| formula | system | method | remark | result |
|---|---|---|---|---|
| CrO₂Cl₂ + NH₃ → Cr(NH₂O)(OH)Cl₂ addition transition state in the gas phase | singlet channel, step 1 out of 2 | ωB97X-D3(BJ) | spin-contaminated | H-N internuclear distance for the bond broken in going from reactants to products 1.02 Å; bond order (Mayer) of the H–N bond broken on going from reactants to products 0.93; H–O distance (bond formed in the reaction) 2.21 Å; hydrogen-oxygen bond order from Mayer analysis for the bond that the reaction forms 0.00; N–O distance (bond formed in the reaction) 3.91 Å; nitrogen-oxygen bond order from Mayer analysis for the bond that the reaction forms 0.00 |
| transition state of the gas-phase reaction Ru(acac)2(CO) + SiH3NHSiH3 → RuH(N(SiH3)2)(acac)2(CO) | singlet path; second reactant: a molecular model of an imide bridge; surface modeled: silicon nitride; acac: acetylacetonate | ωB97X-D3(BJ) | - | interatomic distance R(H-N) of the cleaving bond 2.65 Å; Mayer bond order for the H-N bond being cleaved 0.00; Ru···H separation in the nascent bond 1.63 Å; Mayer bond order between the bond-forming Ru and H atoms 0.55; Ru···N separation in the nascent bond 2.05 Å; Mayer bond order between the bond-forming Ru and N atoms 0.73 |